DFT results

| formula | space group | case | functional | remark | result |
|---|---|---|---|---|---|
| 2H-aluminum nitride | - | Ta at the Al position, lowest-energy configuration for each charge state | DD-r²SCAN | not checked against measurements | relaxation volume (charge +2, Fermi level at the valence band top) 6.4 Å³; relaxation volume (charge +2, Fermi level at the conduction band bottom) 20.4 Å³; slope of the formation energy with tensile biaxial strain in the (001) plane (charge +2, Fermi level at the valence band top) 17 meV/%; slope of the formation energy with tensile strain under uniaxial stress along [100] (charge +2, Fermi level at the valence band top) 6 meV/% |
| amorphous InGaZnO4 quenched at 270 K/ps | - | O atom (bonded to 1 In, 1 Ga and 2 Zn; 3.55 Å from the defect) at an O vacancy holding one H (charge +1; as H on metal; the missing O was bonded to 1 In, 1 Ga and 2 Zn; nearest metals Ga at 1.9 Å, Zn at 2.4 Å, Zn at 2.5 Å, In at 2.8 Å and Ga at 3.3 Å) | LAK on r²SCAN geometries | such values missed their lab check; a learned potential made the glass | quadrupole coupling C_Q of ¹⁷O -1.63 MHz |
| Si on C's site near the interface of SiO2 on the polar faces of 4H-SiC | - | 3.0 Å into the 4H-SiC from interface 2, the C face, (000-1), of 4H-SiC against SiO2, at a site bonded to 4 Si, Fermi level at the VBM of 4H-SiC, against Si and graphite | HSE06 | one site in one model; includes a wider rearrangement of the stack; not checked against measurements | formation energy (charge +2) 2.99 eV |
| bare TiN(100) | - | butylsilane adsorbed, 1.16 nm² cell | transition-state theory on optB88-vdW//r²SCAN+rVV10 | not checked against measurements | Arrhenius activation energy of molecular desorption (250 °C) 0.95 eV; log10 of the rate constant of molecular desorption in s⁻¹ (150 °C) 8.2; log10 of the rate constant of molecular desorption in s⁻¹ (250 °C) 10.4; log10 of the rate constant of molecular desorption in s⁻¹ (350 °C) 11.8; log10 of the rate constant of molecular desorption in s⁻¹ (450 °C) 12.9 |
| regular Si atom (as a self-trapping site) near the interface of HfO2/SiO2 on Si0.75Ge0.25(001) strained to Si | - | 0.9 Å into the amorphous SiO2 from interface 3, the second interface of SiO2 with HfO2, at a site bonded to 4 O, Fermi level at the VBM of Si0.75Ge0.25 | r²SCAN | one site in one model; not checked against measurements | formation energy from the neutral site as built (charge 0) 0.00 eV |
| amorphous 1:3:2 indium-gallium-zinc oxide | - | O atom (bonded to 2 Ga and 2 Zn; 2.85 Å from the defect) at an O vacancy holding one H (charge +1; as H on metal; the missing O was bonded to 1 Ga and 3 Zn; nearest metals Ga at 1.7 Å, Zn at 2.1 Å, Zn at 2.1 Å, Zn at 2.3 Å and Ga at 3.0 Å) | LAK on r²SCAN geometries | such values missed their lab check; a learned potential made the glass; the sign means little, as η is near 1 | quadrupole coupling C_Q of ¹⁷O 2.47 MHz |
| clean Ru(0001) surface | - | N atom (bonded to Ru of the surface) of reacted NF3 (split into N (on Ru) and 3 × F (on Ru)), surface coverage 0.99 nm⁻² | r²SCAN ΔSCF on r²SCAN+rVV10 geometries | not checked against measurements; other products may be lower | core-level N 1s binding-energy shift (relative to N bonded to 3 F in gaseous NF3, after adding the adsorbate-free surface's work function) -12.30 eV; initial-state part of the N 1s shift (relative to N bonded to 3 F in gaseous NF3, after adding the adsorbate-free surface's work function) -6.31 eV; final-state (screening) part of the N 1s shift (relative to N bonded to 3 F in gaseous NF3, after adding the adsorbate-free surface's work function) -5.99 eV |
| a-SiO2 with a surface OH coverage of 4.1 per nm² | - | reaction O-H* + Ir(acac)3 → O-Ir(acac)2* + Hacac (Ir(acac)3 = tris(acetylacetonato)iridium) at a full inhibitor layer of (dimethylamino)trimethylsilane (bound by SiMe3(NMe2) + H* → SiC3H9* + C2H7N; 2.8 per nm²), less one molecule per cell,, 1.45 nm² supercell | r²SCAN+rVV10 | not checked against measurements; one patch of a glass that a learned potential made; the slab has a lower form | reaction energy (from the separated reactants to the adsorbed products) 0.35 eV; reaction energy (from the separated reactants to the separated products) 1.41 eV |
| a single Rh adatom on bare InAs(110) | - | - | r²SCAN+rVV10 | this method missed its lab check on metal adatoms; the adatom is metastable, as it's lower once it enters or rearranges the surface; it lies within the top layers, so is no ordinary adatom | adsorption energy from the free atom (negative if bound) -4.136 eV |
| Pd5ZnP | P4/mmm | - | LAK | not checked against measurements | ballistic conductance per area (across the (001) plane) 0.539 ×10¹⁵ S/m²; ballistic conductance per area (across the (100) plane) 0.420 ×10¹⁵ S/m²; ballistic conductance per area (across the (110) plane) 0.462 ×10¹⁵ S/m²; ballistic conductance per area (across the (101) plane) 0.484 ×10¹⁵ S/m²; ballistic conductance per area (across the (111) plane) 0.487 ×10¹⁵ S/m²; ballistic conductance per area (mean over all planes) 0.491 ×10¹⁵ S/m² |
| bixbyite indium oxide | - | Au at the In position, charge 0, on the In site with 6 O at 2.13 to 2.23 Å, atom: O with 1 Au at 1.99 Å and 3 In at 2.22 to 2.25 Å, 2.0 Å from the defect | r²SCAN ΔSCF | such values missed their lab check | core-level O 1s binding-energy shift (relative to the perfect crystal) 0.59 eV; initial-state part of the O 1s shift (relative to the perfect crystal) 0.85 eV; final-state (screening) part of the O 1s shift (relative to the perfect crystal) -0.26 eV |
| B_Mo defect 3.0 Å below the Mo(100) surface | - | - | r²SCAN+rVV10 on rescaled rev-vdW-DF2 geometries | the same calculation in rev-vdW-DF2 missed its lab check on pure metals | substitution energy (B taken from gaseous BH3 minus 3/2 H2, Mo returned to solid Mo) 0.81 eV; segregation energy (from the like site 4.6 Å deep, negative if this site is favored) -0.64 eV |